r²SCAN+rVV10 run on bare RuO₂(110) facet, reaction Ti(NMe2)4 → Ti(NMe2)3* + NMe2* (dissociative adsorption), in-plane supercell area 1.18 nm² (remark: r2SCAN+rVV10's magnetism here may be an artefact) finished: zero-point vibrational energy (ZPVE) correction to the adsorption energy of the reactant before it reacts = -0.04 eV
r²SCAN+rVV10 run on bare AlSb(110), reaction Zn(CH3)2(g) → ZnCH3* + CH3* (dissociative adsorption; ZnCH3 goes to the Sb atom and CH3 to the Al atom) at two bonded surface atoms (bare Al and bare Sb), in-plane supercell area 1.61 nm² finished: zero-point vibrational energy (ZPVE) correction to the adsorption energy of the reactant before it reacts = 0.03 eV, ΔE_ZPE of the product state, referenced to the separated reactants = 0.03 eV
r²SCAN+rVV10 run on hydroxylated In₂O₃ (bixbyite) (111), 3.4 bridging OH/nm^2, reaction O-SnCl3* + H2O → O-SnCl2(OH)* + HCl (co-reactant's ligand exchange; following O-H* + SnCl4 → O-SnCl3* + HCl; the grafted Sn is bonded to one O and one OH of the surface), in-plane supercell area 1.78 nm² finished: zero-point vibrational energy (ZPVE) correction to the adsorption energy of the reactant before it reacts = 0.11 eV, ZPE(separated products) − ZPE(separated reactants) = -0.05 eV
r²SCAN+rVV10 run on clean m-HfO₂(001), etch step Br2(g) → Br (on 1 Hf and 1 O) + Br (on 2 Hf), with the surface's Hf-O formed, and Hf-O parted (Br2 breaking its Br-Br bond), 1.06 nm² slab cell (remark: the surface is metastable, as it has a lower form) finished: ΔZPE_ads (before reaction) = 0.02 eV, zero-point contribution to the reaction energy, referenced to the separated reactants and taken to the product = 0.02 eV
r²SCAN+rVV10 run on bare α-Al2O3(0001), reaction Zr(NMe2)4 → Zr(NMe2)3* + NMe2* (dissociative adsorption), A_cell = 1.37 nm² finished: ΔZPE of adsorption prior to reaction = 0.06 eV
r²SCAN+rVV10 run on Si(100) p(2×2) with buckled dimers and no adsorbates, reaction AlCl3 → AlCl2* + Cl* (dissociative adsorption), A_cell = 1.18 nm² finished: ΔZPE of adsorption prior to reaction = 0.04 eV, zero-point correction to the energy of reaction, from isolated reactants to the product = 0.03 eV
r²SCAN+rVV10 run on LiF(100), ligand transfer F* + SiHCl(CH3)2 → H* + SiFCl(CH3)2, which hands H to a top Li atom (originally bonded to 5 F), 1.18 nm² cell finished: ΔZPE_ads (before reaction) = 0.01 eV
r²SCAN+rVV10 run on fluorinated (110) surface of rutile SnO₂ bearing 9.3 F atoms per nm², ligand transfer F* + AlCl(CH3)2 → Cl* + AlF(CH3)2, which hands Cl to a top Sn atom (originally bonded to 5 O and 1 F), 1.29 nm² slab cell (remark: its electronic state is in doubt; sensitive to the slab's thickness) finished: ΔZPE_ads (before reaction) = -0.03 eV
r²SCAN+rVV10 run on six-coordinate site of α-AlF₃(01-12), ligand transfer F* + Ga(CH3)3 → CH3* + GaF(CH3)2, which hands CH3 to a top Al atom (originally bonded to 6 F), 1.92 nm² slab cell finished: ΔZPE_ads (before reaction) = 0.11 eV, ZPVE correction to ΔE_rxn (separated products relative to separated reactants) = 0.00 eV
r²SCAN+rVV10 run on (2×1)-reconstructed Ge(100) surface with each dimer atom capped by a single Br, etch step (*Ge)2(*GeBr)GeBr + MeOH(g) → (*Ge)2(*GeBr)Ge(OCH3) + HBr(g) (MeOH replacing Br), A_cell = 1.28 nm² finished: zero-point vibrational energy (ZPVE) correction to the pre-reaction adsorption energy = 0.01 eV, ΔE_ZPE (separated reactants → separated products) = -0.11 eV
r²SCAN+rVV10 run on α-cristobalite SiO₂(101) surface with 4.9 single silanol groups/nm², reaction Sn-O-H* + ZrCl4 → Sn-O-ZrCl3* + HCl (next cycle's ligand exchange; following O-H* + SnCl4 → O-SnCl3* + HCl and then O-SnCl3* + H2O → O-SnCl2(OH)* + HCl and then O-SnCl2(OH)* + H2O → O-SnCl(OH)2* + HCl and then O-SnCl(OH)2* + H2O → O-Sn(OH)3* + HCl; the grafted Sn is bonded to one O and one OH of the surface), A_cell = 1.63 nm² (remark: includes a rearrangement of the surface; the starting surface has a lower form) finished: ΔZPE of adsorption prior to reaction = 0.04 eV
r²SCAN+rVV10 run on bare 4H polytype SiC(11-20), etch step CHF3(g) → CF2 (on 1 C and 1 Si) + F (on 1 Si) + H (on 1 C) (CHF3 breaking its C-F bond), 1.07 nm² slab cell finished: ΔZPE_ads (before reaction) = 0.01 eV, zero-point contribution to the reaction energy, referenced to the separated reactants and taken to the product = -0.02 eV
r²SCAN+rVV10 run on bare zinc-blende ZnS(110), etch step CCl4(g) → CCl3 (near the surface, with no covalent bond to it) + Cl (on 1 Zn), where the CCl3 is held as a cation (CCl4 breaking its C-Cl bond), 1.22 nm² slab cell finished: ΔZPE_ads (before reaction) = 0.02 eV, zero-point contribution to the reaction energy, referenced to the separated reactants and taken to the product = 0.01 eV
r²SCAN+rVV10 run on adsorbate-free anatase TiO₂(101), reaction Ta(NMe2)5 → Ta(NMe2)4* + NMe2* (dissociative adsorption), in-plane supercell area 1.16 nm² finished: zero-point vibrational energy (ZPVE) correction to the adsorption energy of the reactant before it reacts = -0.04 eV, ΔE_ZPE of the product state, referenced to the separated reactants = -0.01 eV
r²SCAN+rVV10 run on clean Ge(001)-2×1, reaction GeH4(g) → GeH3* + H* (dissociative adsorption; GeH3 goes to the B atom and H to the Ge atom) at the two atoms of one dimer (bare Ge and bare B), 2.56 nm² cell finished: zero-point vibrational energy (ZPVE) correction to the adsorption energy of the reactant before it reacts = 0.01 eV
r²SCAN+rVV10 run on hydroxylated monoclinic ZrO₂(-111), with 4.5 bridging OH per nm², reaction O-H* + Zr(MeCp)2Me(OMe) → O-Zr(MeCp)2Me* + MeOH (first ligand exchange), A_cell = 1.33 nm² (remark: includes a rearrangement of the surface) finished: ΔZPE of adsorption prior to reaction = 0.03 eV
r²SCAN+rVV10 run on β-Si₃N₄ (0001) slab with 6.0 surface NH₂ and 6.0 surface NH per square nanometer, etch step (*N)2Si(OH)2 + H3PO4(g) → (*N)Si(OH)2(OPO(OH)2)···*NH (H3PO4 adding across the Si-N back bond; once the site has reacted with 1 H2O; the site also has a dative bond to *NH2), 1.50 nm² slab cell (remark: a proton is already shared or passed in the adsorbed state) finished: ΔZPE_ads (before reaction) = 0.05 eV
r²SCAN+rVV10 run on mono-H-terminated diamond(100)-(2×1) with one H per dimer atom, etch step (*C)2(*CH)CH + HCl(g) → (*C)2CHCl + *CH2 (HCl breaking the C-C dimer bond), A_cell = 1.01 nm² finished: zero-point vibrational energy (ZPVE) correction to the pre-reaction adsorption energy = 0.01 eV, vibrational zero-point correction to the product energy with respect to the infinitely separated reactants = 0.22 eV
r²SCAN+rVV10 run on monolayer MoS2, with one top S in 16 missing, reaction AlMe3 → AlMe2* + Me* (dissociative adsorption), 1.40 nm² cell finished: zero-point vibrational energy (ZPVE) correction to the adsorption energy of the reactant before it reacts = 0.00 eV